| compound | symmetry | case | theory | remark | result |
|---|---|---|---|---|---|
| NbSnS2Se2 | C2/m | - | HSE06+D3(BJ) | - | theoretical band gap 0.0 eV |
| Zr₂MoAu | P4/mmm | - | r2SCAN+SOC | - | density of states within about 0.4 eV of the Fermi level 0.749 states/eV per atom |
| MnCo₃Ga₂ (010) surface | Cmmm | 5.9 Å thin film | DFT (PBEsol) | - | net moment 0.8 μB per atom |
| HfAuZn₄ (11-20) surface | P6/mmm | 6.4 Å thin film | PET-MAD-S 1.6 (machine-learned potential) | - | surface energy 1.4 J/m² |
| Hf₅TiN₆ | R32 | neutral Hf vacancy defect (site 2 of 2), pure-element reservoirs, 48-atom supercell | HSE06 hybrid DFT | doubtful: it includes the strain energy of another functional's geometry | defect formation energy 4.2 eV |
| LaSnSbO₆ | P-31m | - | SevenNet-0 (machine-learned potential) | - | volume 15 Å³ per atom |
| scheelite-type ScVO4 | I41/a | (001) surface, 10.5 Å film | PET-MAD-S 1.6 (machine-learned potential) | - | surface energy 0.6 J/m² |
| MgPtCuIn | F-43m | - | r2SCAN meta-GGA | - | lattice constant a 6.380 Å; density 10.17 g/cm³; mean distance to the nearest neighbour 2.763 Å; shortest distance between two atoms 2.763 Å |
| Ti5GaSi2 | I4/mcm | neutral Ti vacancy (11-fold site), 32-atom cell, from the pure elements | SevenNet-0 (machine-learned potential) | - | defect formation energy 2.5 eV |
| B₄CO₄ (110) surface | I-4 | 12.1 Å thin film | GW (G0W0@r2SCAN) | - | theoretical smallest direct gap 7.678 eV |
| MgYAuAg | - | (110) film, about 7 Å thick, with Cu for the outermost Ag | HSEsol | - | density of states within about 0.2 eV of the Fermi level 0.460 states/eV per atom |
| ordered Ta₀.₅Nb₀.₅CrMo₄ | C2/m | - | r2SCAN meta-GGA | - | density of states within about 0.4 eV of the Fermi level 0.562 states/eV per atom; shear modulus (Hill average) 111.2 GPa; Young's modulus (Hill average) 290.9 GPa; highest zone-centre vibration of the computed cell 287.5 cm⁻¹; energy of mixing from NbCrMo4 and TaCrMo4 in the Cmmm structure 0.021 meV/atom; Poisson's ratio (Hill average) 0.308 |